With RPBE, we obtain for the (001) surface plane of Sc4FeAl3 (P4/mmm, no. 123) a RPBE ΔE_ads(*H) of -0.60 eV, a RPBE-calculated adsorption energy E_ads for CH3 of 0.22 eV and a ΔE_H* − ΔE_CH3* from RPBE of -0.82 eV. Calculations on the (01-18) surface plane of Zr4CN3 (R-3m, no. 166) with RPBE yield a RPBE ΔE_ads(*H) of -0.03 eV, a RPBE ΔE_ads(*N) of -0.11 eV and a ΔE_H* − ΔE_N* (RPBE) of 0.079 eV. With RPBE, we obtain for the (115) surface of Pd15PtSn4 (P4/mmm) a RPBE ΔE_ads(*H) of -0.47 eV, a RPBE ΔE_ads(*S) of -1.392 eV and a ΔE_H* − ΔE_S* (RPBE) of 0.92 eV. With RPBE, we obtain for the (001) surface plane of HfTaGe (I4/mmm, no. 139) (slab: large) a RPBE ΔE_ads(*H) of -0.29 eV, a RPBE ΔE_ads(*N) of -0.50 eV and a ΔE_H* − ΔE_N* (RPBE) of 0.215 eV. Calculations on the (001) surface of Ti2WIn (P4/mmm) with RPBE yield a RPBE ΔE_ads(*H) of -0.71 eV, a RPBE ΔE_ads(*Cl) of -2.07 eV and a ΔE_H* − ΔE_Cl* (RPBE) of 1.35 eV. Calculations on the (11-20) surface plane of Mg3BiSb (P3m1, no. 156) with RPBE yield a RPBE ΔE_ads(*H) of 0.07 eV. With RPBE, we obtain for the (010) surface of Sc2WRu3 (Cmmm) a RPBE ΔE_ads(*H) of -0.95 eV, a RPBE-calculated adsorption energy E_ads for CO of -2.235 eV and a ΔE_H* − ΔE_CO* from RPBE of 1.29 eV. With RPBE, we obtain for the (001) surface plane of ZrTa2N (P4/nmm, no. 129) a RPBE ΔE_ads(*H) of 0.29 eV, a RPBE ΔE_ads(*Cl) of -1.56 eV and a ΔE_H* − ΔE_Cl* (RPBE) of 1.84 eV. Calculations on the (011) surface plane of SrCd2 (Imma, no. 74) with RPBE (remark: relaxed again to a volume 9% larger than its try's) yield a RPBE ΔE_ads(*H) of 0.02 eV. With RPBE, we obtain for the (31-1) surface plane of Co5Ir2 (C2/m, no. 12) (slab: large) a RPBE ΔE_ads(*H) of -0.489 eV. Calculations on the (100) surface of rock-salt ScN (Fm-3m) with RPBE yield a RPBE ΔE_ads(*H) of 0.05 eV. Calculations on Zr6O (P-31c, no. 163) with RPBE yield a RPBE ΔE_ads(*H) of -0.994 eV. With RPBE, we obtain for the (110) surface of Ta8Sn (I4/mmm) a RPBE ΔE_ads(*H) of -0.86 eV, a RPBE-calculated adsorption energy E_ads for OH of -1.56 eV and a ΔE_H* − ΔE_OH* from RPBE of 0.70 eV. Calculations on the (112) surface plane of Gd2Ni2Al (Immm, no. 71) (slab: large) with RPBE yield a RPBE ΔE_ads(*H) of -0.57 eV, a RPBE-calculated adsorption energy E_ads for CO of -1.516 eV and a ΔE_H* − ΔE_CO* from RPBE of 0.95 eV. With RPBE, we obtain for the (001) surface of ZrVGe (I4/mmm) a RPBE ΔE_ads(*H) of -0.42 eV, a RPBE-calculated adsorption energy E_ads for OH of -1.503 eV and a ΔE_H* − ΔE_OH* from RPBE of 1.09 eV. Calculations on the (110) surface plane of MgNi2Sn (Fm-3m, no. 225) (slab: large) with RPBE yield a RPBE ΔE_ads(*H) of -0.45 eV, a RPBE ΔE_ads(*S) of -1.77 eV and a ΔE_H* − ΔE_S* (RPBE) of 1.33 eV.